Calculated properties

formula  case  functional  remark  result
reduced-density amorphous InGaZnO4 (ρ = 5.24 g cm⁻³)  In atom (bonded to 5 O; 3.78 Å from the defect) at interstitial H (charge -1; as a hydroxyl; nearest metals Zn at 2.3 Å, Zn at 2.6 Å, In at 2.9 Å, In at 3.0 Å and In at 3.3 Å)  HSE06 on r2SCAN geometries  such values missed their lab check, which had only other elements; a learned potential made the glass; metals trap two of the electrons, and in HSE06 such forms are almost never as stable as charge +1  quadrupole coupling C_Q of ¹¹⁵In -366 MHz
amorphous mixed oxide of indium, gallium and zinc in the atomic proportions 2:1:1  In atom (neighbours O at 2.08, 2.09, 2.12, 2.17 and 2.22 Å; nearest metal Zn at 3.02 Å; 2.47 Å from the defect) at an O vacancy (charge +2; the missing O was bonded to 2 In and 2 Ga; nearest metals In at 2.2 Å, In at 2.5 Å, Ga at 2.5 Å, Ga at 2.6 Å and In at 3.0 Å)  HSE06 on r2SCAN geometries  such values missed their lab check, which had only other elements; a learned potential made the glass; includes a lasting rearrangement of the glass  quadrupole coupling C_Q of ¹¹⁵In -173 MHz; field-gradient asymmetry η 0.18
amorphous In2O3  In atom (bonded to 5 O; to 6 O without the defect; 3.00 Å from the defect) at interstitial H (charge -1; as a hydroxyl; nearest metals In at 2.6 Å, In at 2.7 Å, In at 3.0 Å, In at 3.1 Å and In at 3.2 Å)  r2SCAN  such values missed their lab check, which had only other elements; a learned potential made the glass; it may ionize in a larger cell; metals trap two of the electrons, and in HSE06 such forms are almost never as stable as charge +1; includes a lasting rearrangement of the glass; the sign means little, as η is near 1  quadrupole coupling C_Q of ¹¹⁵In -265 MHz; field-gradient asymmetry η 0.91
amorphous indium-zinc oxide (5:1 In:Zn)  In atom (bonded to 5 O at 2.08 to 2.19 Å), quenched structure 2, no defects  r2SCAN with semicore states  such values missed their lab check, which had only other elements; a learned potential made the glass; the sign means little, as η is near 1  quadrupole coupling C_Q of ¹¹⁵In 265 MHz
amorphous In-Ga-Zn oxide (In:Ga:Zn = 4:1:1)  In atom (bonded to 6 O at 2.09 to 2.25 Å), defect-free, quenched sample 1  r2SCAN  such values missed their lab check, which had only other elements; a learned potential made the glass  quadrupole coupling C_Q of ¹¹⁵In -166 MHz; field-gradient asymmetry η 0.41
amorphous mixed oxide of indium, gallium and zinc in the atomic proportions 3:2:1  In atom (bonded to 4 O; to 5 O without the defect; 2.62 Å from the defect) at an O vacancy holding two H (charge +2; as one H on metal and a hydroxyl; the missing O was bonded to 2 In and 1 Zn; nearest metals In at 1.9 Å, Zn at 2.3 Å, In at 2.6 Å, Ga at 2.9 Å and Ga at 3.3 Å)  LAK on r2SCAN geometries  such values missed their lab check, which had only other elements; a learned potential made the glass  quadrupole coupling C_Q of ¹¹⁵In 202 MHz
amorphous mixed oxide of indium, gallium and zinc in the atomic proportions 10:1:1  In atom (bonded to 7 O; to 6 O without the defect; 3.90 Å from the defect) at an O vacancy holding one H (charge -1; as H on metal; the missing O was bonded to 3 In; nearest metals In at 2.1 Å, In at 2.2 Å, In at 2.4 Å, Ga at 2.9 Å and In at 3.5 Å)  HSE06 on r2SCAN geometries  such values missed their lab check, which had only other elements; a learned potential made the glass; it may ionize in a larger cell; metals trap two of the electrons, and in HSE06 such forms are almost never as stable as charge +1; includes a lasting rearrangement of the glass  quadrupole coupling C_Q of ¹¹⁵In 141 MHz
amorphous mixed oxide of indium, gallium and zinc in the atomic proportions 1:2:1  In atom (bonded to 5 O; to 6 O without the defect; 2.40 Å from the defect) at an O vacancy holding one H (charge -1; as H on metal; the missing O was bonded to 3 In and 1 Ga; nearest metals Ga at 2.3 Å, In at 2.3 Å, In at 2.4 Å, In at 2.5 Å and Zn at 3.1 Å)  r2SCAN  such values missed their lab check, which had only other elements; a learned potential made the glass; it may ionize in a larger cell; metals trap two of the electrons, and in HSE06 such forms are almost never as stable as charge +1; includes a lasting rearrangement of the glass  quadrupole coupling C_Q of ¹¹⁵In 296 MHz; field-gradient asymmetry η 0.43
amorphous In-Ga oxide (In:Ga = 3:1)  In atom (bonded to 6 O at 2.07 to 2.60 Å), defect-free, quenched sample 3  r2SCAN with semicore states  such values missed their lab check, which had only other elements; a learned potential made the glass  quadrupole coupling C_Q of ¹¹⁵In 265 MHz
amorphous In-Zn oxide (In:Zn = 2:1)  In atom (bonded to 4 O at 2.03 to 2.18 Å), defect-free, quenched sample 1  r2SCAN with semicore states  such values missed their lab check, which had only other elements; a learned potential made the glass  quadrupole coupling C_Q of ¹¹⁵In -311 MHz
amorphous mixed oxide of indium, gallium and zinc in the atomic proportions 2:1:3  In atom (bonded to 5 O; 3.98 Å from the defect) at an O vacancy (charge +2; the missing O was bonded to 2 In and 2 Zn; nearest metals Zn at 2.5 Å, Zn at 2.5 Å, In at 2.5 Å, In at 3.0 Å and Zn at 3.1 Å)  LAK on r2SCAN geometries  such values missed their lab check, which had only other elements; a learned potential made the glass  quadrupole coupling C_Q of ¹¹⁵In 256 MHz
amorphous indium-zinc oxide (1:3 In:Zn)  In atom (bonded to 5 O; 3.42 Å from the defect) at interstitial H (charge -1; as H on metal; nearest metals Zn at 1.6 Å, Zn at 1.8 Å, Zn at 1.8 Å, Zn at 2.5 Å and Zn at 3.3 Å)  HSE06 on r2SCAN geometries  such values missed their lab check, which had only other elements; a learned potential made the glass; usually not the lowest form at this charge; the sign means little, as η is near 1  quadrupole coupling C_Q of ¹¹⁵In -268 MHz